Computed values

We ran r²SCAN+U on Ni3SiO5 [P2_1/m] and found that its density ρ is 5.54 g/cc and its E_compound − E_competing phases is 2 meV/atom. When SnMg2S4 [I-42d] is calculated with r²SCAN+rVV10, the density ρ is 3.29 g/cc, the E_compound − E_competing phases is 58 meV/atom and the crystal binding energy relative to isolated atoms is 3.91 eV/atom. Experimentally, SnMg2S4 (orthorhombic, Pnma) has a density of 3.237 g/cm³ (single crystal, calculated from X-ray cell). When lutetia [Pnma] is calculated with r²SCAN, the density ρ is 10.10 g/cc and the crystal binding energy relative to isolated atoms is 7.24 eV/atom. In the lab, Lu2O3 (bixbyite, Ia-3) shows a density of 9.426 g/cm³. When CoHf2SrP4 [P-6m2] is calculated with r²SCAN, the density ρ is 6.95 g/cc, the E_compound − E_competing phases is 210 meV/atom, the crystal binding energy relative to isolated atoms is 5.08 eV/atom and the density of states at the Fermi level is 0.19 per eV per atom. We ran r²SCAN on RuCo3La4 [R-3m] and found that its density ρ is 6.40 g/cc, its E_compound − E_competing phases is 88 meV/atom, its crystal binding energy relative to isolated atoms is 4.59 eV/atom and its density of states at the Fermi level is 0.76 per eV per atom. When TiAlScO5 [Cm] is calculated with r²SCAN, the density ρ is 3.82 g/cc and the crystal binding energy relative to isolated atoms is 6.73 eV/atom. When ZrMoO5 [P-1] is calculated with r²SCAN+rVV10, the density ρ is 5.22 g/cc, the E_compound − E_competing phases is 33 meV/atom and the crystal binding energy relative to isolated atoms is 6.54 eV/atom. When ordered Ti3Cr3Ge1.5Si0.5Sb [P-6] is calculated with PBEsol, the density ρ is 6.87 g/cc, the E_compound − E_competing phases is 123 meV/atom and the density of states at the Fermi level is 0.79 per eV per atom. We ran r²SCAN on LiMnNiGe [F-43m] and found that its density ρ is 6.53 g/cc, its E_compound − E_competing phases is 9 meV/atom, its crystal binding energy relative to isolated atoms is 3.68 eV/atom and its density of states at the Fermi level is 0.17 per eV per atom. We ran r²SCAN+rVV10 on MoNSeO7 [P2_1/c] and found that its density ρ is 3.49 g/cc, its E_compound − E_competing phases is 27 meV/atom and its crystal binding energy relative to isolated atoms is 4.45 eV/atom. We ran r²SCAN+rVV10 on SnGaZnSb3 [I4mm] and found that its density ρ is 6.92 g/cc, its E_compound − E_competing phases is 221 meV/atom, its crystal binding energy relative to isolated atoms is 2.66 eV/atom and its density of states at the Fermi level is 0.54 per eV per atom. We ran r²SCAN+rVV10 on Ta2BiS7 [C2/m] and found that its density ρ is 6.50 g/cc, its E_compound − E_competing phases is 139 meV/atom, its crystal binding energy relative to isolated atoms is 4.81 eV/atom and its density of states at the Fermi level is 0.19 per eV per atom.